Ba₄O₃ (space group R3̄m) | r²SCAN (remark: the crystal is unstable) | energy released upon reaction with solid Ni 0.25 eV per Ni atom
PbSe(110) (Fm3̄m)/GeSe(001) (Pnma) junction | r²SCAN+rVV10 | work of separation W_sep 0.343 J m-2 | d_min (film–substrate) 2.54 angstrom | potential step due to the interface dipole -0.332 eV
Pnma P2O5(100) on F-43m GaAs(110) | r²SCAN+rVV10 with HSE06 band edges | VBM of P₂O₅ relative to GaAs -5.88 eV | CBM of P₂O₅ relative to GaAs 0.417 eV
CuAlTe₂(001) (I4̄2d) grown on MgO(100) (Fm3̄m) | r²SCAN+rVV10 with HSE06 band edges | VBM of CuAlTe₂ relative to MgO 0.733 eV | CBM of CuAlTe₂ relative to MgO -3.85 eV
XeF₄(102̄) (P2₁/c) grown on BaTiO₃(010) (Amm2) | r²SCAN+rVV10 with HSE06 band edges | VBM of XeF₄ relative to BaTiO₃ -0.777 eV | CBM of XeF₄ relative to BaTiO₃ 0.355 eV
CaHBr(001) (P4/nmm)/CuGaSe₂(110) (I4̄2d) junction | r²SCAN+rVV10 | work of separation W_sep 0.215 J m-2 | d_min (film–substrate) 3.55 angstrom | potential step due to the interface dipole -0.0371 eV
P-3m1 SrMg2Sb2(0001) on I4/mmm Ca4P2O(110), fit 2 | r²SCAN+rVV10 | work of separation W_sep 1.30 J m-2 | d_min (film–substrate) 1.98 angstrom | potential step due to the interface dipole 1.94 eV
LaOBr/GeI₂ van der Waals heterostructure | HSE06 with r²SCAN's spin-orbit shift | theoretical E_g(GeI₂) 2.66 eV | theoretical E_g(LaOBr) 5.54 eV
Ni(111)/Y₂SiO₅(001) stack | r²SCAN+rVV10 (remark: this method failed a lab check: a work of adhesion's change between two substrates) | work of separation W_sep 1.16 J m-2 | adhesion energy W_ad (capped at twice the metal's surface energy) 1.16 J m-2 | equilibrium wetting angle θ_eq 122 degrees
WTe₂/MoₓW₁₋ₓSe₂ (x = 0.5) van der Waals heterostructure | r²SCAN+rVV10 with HSE06 band edges (remark: this method failed a lab check: barrier for holes) | VBM of Mo₀.₅W₀.₅Se₂ relative to WTe₂ -0.699 eV
C₃Hf₄N (space group R3̄m) | r²SCAN, for its lowest face | E_surf 1.81 J m-2 | work function Φ 3.24 eV
CoGe(100) (C2/m)/CuAl(112̄) (C2/m) junction | r²SCAN+rVV10 | work of separation W_sep 3.04 J m-2 | d_min (film–substrate) 2.34 angstrom | contact potential difference V_CPD 0.304 eV
CrRh on amorphous Al2O3 | r²SCAN with HSE06 band edges (remark: a learned potential made the glass; doubtful) | p-type Schottky barrier 3.94 eV
HfTe₃(001) (P2₁/m)/TlI(111) (Cmcm) junction | r²SCAN+rVV10 (remark: this method failed a lab check: work of separation) | work of separation W_sep 0.274 J m-2
HfC(100) (Fm3̄m)/Cu(100) (Fm3̄m) junction, coincidence cell 2 | r²SCAN+rVV10 | work of separation W_sep 2.60 J m-2 | d_min (film–substrate) 2.02 angstrom | contact potential difference V_CPD -0.322 eV
MgPd(110) (Pm3̄m)/BiAlO₃(112̄0) (R3c) junction | r²SCAN+rVV10 | d_min (film–substrate) 1.97 angstrom
VRh₃(100) (Pm3̄m)/MgSiAs₂(001) (I4̄2d) junction | r²SCAN+rVV10 | d_min (film–substrate) 2.31 angstrom | potential step due to the interface dipole 0.591 eV
Fe(111) (Im3̄m)/InSe(0001) (P6₃/mmc) junction | r²SCAN+rVV10 | d_min (film–substrate) 2.47 angstrom | potential step due to the interface dipole -0.844 eV
AlₓGa₁₋ₓN (x = 0.8125)/InₓAl₁₋ₓN (x = 0.25) heterojunction, (101̄0) orientation, at the in-plane lattice constant of Al₀.₅₆₂₅Ga₀.₄₃₇₅N | HSE06 with spin–orbit coupling | theoretical E_g(Al₀.₈₁₂₅Ga₀.₁₈₇₅N) 4.99 eV
Mo(110) (Im3̄m)/Gd₃NbO₇(100) (Cmcm) junction | r²SCAN+rVV10 | d_min (film–substrate) 2.09 angstrom | potential step due to the interface dipole 1.72 eV
Cu(001)/polar orthorhombic hafnia-structured ZrO₂(100) stack | r²SCAN+rVV10 with HSE06 band edges | n-type Schottky barrier 1.37 eV; vs measured: Cu on ZrO2: Schottky barrier for electrons 3.25 eV (ALD film on (100) Si, internal photoemission)
NbN(100) (Fm3̄m)/Al(100) (Fm3̄m) junction | r²SCAN+rVV10 | work of separation W_sep 1.55 J m-2 | d_min (film–substrate) 1.97 angstrom | contact potential difference V_CPD -1.30 eV
a-Al₀.₇P₀.₃O₁.₈ in contact with GaN | r²SCAN with hybrid band edges (remark: a learned potential made the glass) | hole barrier height 2.12 eV
In(101) (I4/mmm)/Sc₂C(0001) (P3̄m1) junction, coincidence cell 2 | r²SCAN+rVV10 | work of separation W_sep 2.47 J m-2 | d_min (film–substrate) 3.13 angstrom | contact potential difference V_CPD -0.222 eV
NiGe(001) (Pnma)/TlI(010) (Cmcm) junction | r²SCAN+rVV10 (remark: this method failed a lab check: work of separation) | work of separation W_sep 0.541 J m-2
MgCu₂(100) (Fd3̄m)/Cu₃TaSe₄(100) (P4̄3m) junction | r²SCAN+rVV10 | d_min (film–substrate) 2.34 angstrom | potential step due to the interface dipole 0.239 eV
Au(110) (Fm3̄m)/ThRh₃(110) (Pm3̄m) junction, coincidence cell 3 | r²SCAN+rVV10 | work of separation W_sep 3.61 J m-2 | d_min (film–substrate) 2.74 angstrom | contact potential difference V_CPD 0.739 eV
LaTaO₄(001) (P2₁/c)/ZnF₂(100) (P4₂/mnm) junction, coincidence cell 2 | r²SCAN+rVV10 | work of separation W_sep 1.47 J m-2 | d_min (film–substrate) 1.95 angstrom | potential step due to the interface dipole -2.54 eV
Y3InO6 (space group Ia-3) | r²SCAN | bulk modulus K 151 GPa
P42/mnm MgTa2O6(101) on P2/c InTaO4(010) | r²SCAN+rVV10 | work of separation W_sep 1.12 J m-2 | d_min (film–substrate) 1.99 angstrom | potential step due to the interface dipole -0.543 eV
HfMn on top of a-Al₂O₃ | r²SCAN (remark: a learned potential made the glass) | separated-electrode WF 3.45 eV | work of separation W_sep without relaxation 3.47 J m-2
Ni₂In₃(011̄1) (P3̄m1)/BeSe(110) (F4̄3m) junction | r²SCAN+rVV10 | d_min (film–substrate) 2.36 angstrom | potential step due to the interface dipole -0.188 eV